Computed values

When HfFeBC (P4/nmm) is calculated with MS2 (remark: not the ground state), the density of states within about 0.2 eV of the Fermi level is 0.273 states/eV per atom, the spin polarisation near the Fermi level is -29.71 % and the largest spin moment on one atom is 1.495 μB. We ran TM on ZrPdAuIn (F-43m) and found that its density of states within about 0.2 eV of the Fermi level is 0.435 states/eV per atom and its mean Fermi velocity is 5.695 10⁵ m/s. We ran r2SCAN meta-GGA on Co5Ni3 (Cmmm) ([100] axis strained uniaxially by +1.5%) and found that its density of states within about 0.2 eV of the Fermi level is 0.857 states/eV per atom, its spin polarisation near the Fermi level is -69.85 %, its largest spin moment on one atom is 1.938 μB, its energy relative to the unstrained cell is 0.392 meV/atom and its uniaxial stress, positive in tension is 1.048 GPa. When SnMoS4 (P2/m) is calculated with SCAN, the density of states within about 0.2 eV of the Fermi level is 0.383 states/eV per atom. When La2PdAs2 (P6_3/mmc) ((0001)-plane biaxial strain: +2%) is calculated with HSE06 hybrid DFT, the density of states within about 0.2 eV of the Fermi level is 0.074 states/eV per atom. We ran r2SCAN meta-GGA on LaZrAgN (Cmcm) ((100)-plane biaxial strain: -2%) and found that its density of states within about 0.2 eV of the Fermi level is 0.580 states/eV per atom, its energy relative to the unstrained cell is 10.99 meV/atom and its mean in-plane stress, positive in tension is -4.339 GPa. When AuSb (P2_1/m) is calculated with BLYP, the density of states within about 0.2 eV of the Fermi level is 0.432 states/eV per atom and the mean Fermi velocity is 10.31 10⁵ m/s. We ran HSE03 on Mo3Rh (Pm-3n) and found that its density of states within about 0.2 eV of the Fermi level is 0.979 states/eV per atom.